| Crystal | Symmetry | System | Functional | E_vac − EF [eV] | experimental value |
|---|---|---|---|---|---|
| NbRh3 | Pm-3m | (221) surface | DFT-r2SCAN | 4.52 | - |
| Cr4Tc2NiAl2B6 | No. 65 | (010) face, no spin | DFT-PBEsol | 4.80 | - |
| NbV3Cr4Al4 | No. 164 | (01-14) face | DFT-r2SCAN | 4.56 | - |
| FeCoAl2 | No. 123 | (102) face | DFT-r2SCAN | 4.62 | - |
| Mn2Cu3Ga | No. 166 | (01-12) face | DFT-r2SCAN | 4.03 | - |
| Rh2P | Fm-3m | (100) surface | DFT-r2SCAN | 4.94 | - |
| VW | No. 221 | (110) face | DFT-r2SCAN | 4.88 | - |
| WCoB | No. 62 | (001) face, no spin | DFT-r2SCAN | 4.68 | - |
| Mn2AlC | No. 194 | (10-12) face | DFT-PBEsol | 4.33 | - |
| Ni13Pt2 | P-1 | (010) surface | DFT-r2SCAN | 4.55 | - |
| Ho2In3 | No. 83 | (310) face | DFT-r2SCAN | 3.56 | - |
| W2Ga2Al2Si | No. 12 | (001) face | DFT-r2SCAN | 4.81 | - |
| Sc2Ir5SnB2 | No. 127 | (201) face | DFT-r2SCAN | 4.35 | - |
| Mg2Sc3TiS8 | No. 166 | (01-12) face | DFT-r2SCAN | 4.50 | - |
| Zn11Sn3Ge4Sb2Te10 | I-4m2 | (001) surface | r2SCAN+rVV10 | 4.35 | - |
| KCo2N2 | I4/mcm | (001) surface, no spin | DFT-PBEsol | 1.62 | - |
| BaNi2N2 | I4/mcm | (114) surface | DFT-r2SCAN | 2.30 | - |
| FePdSi | No. 62 | (111) face | DFT-r2SCAN | 4.27 | - |
| dihafnium silicide | No. 70 | (133) face | DFT-r2SCAN | 3.83 | - |
| InPa2S6 | P-3 | (21-30) surface | r2SCAN+rVV10 | 5.13 | - |
| Mn4ZnGa | P3m1 | (11-20) surface | DFT-r2SCAN | 4.42 | - |
| Co2ZnSi | No. 225 | (331) face | DFT-r2SCAN | 4.56 | - |
| Ni2Pd2Au | No. 164 | (0001) face | DFT-r2SCAN | 4.61 | - |
| Pd2MnIn | No. 225 | (110) face | DFT-r2SCAN | 4.43 | - |
| U4Co3Ni | No. 160 | (11-20) face | DFT-r2SCAN | 3.84 | - |
| TlGeTe | No. 166 | (0001) face | r2SCAN+rVV10 | 5.34 | - |
| Ba6Ni3O10 | No. 71 | (001) face | DFT-r2SCAN | 2.37 | - |
| Hf2TaC2N | P-3m1 | (01-14) surface | DFT-r2SCAN | 2.87 | - |
| NaIn3 | Pm-3m | (211) surface | DFT-r2SCAN | 3.44 | - |
| PtAuZnGa3 | No. 129 | (203) face | DFT-r2SCAN | 4.39 | - |
| cobalt monosilicide | No. 14 | (016) face, no spin | DFT-r2SCAN | 4.88 | CoSi (P213): work function 4.87 eV (polycrystal) |
| Ni9Ge | No. 83 | (111) face | DFT-PBEsol | 4.74 | - |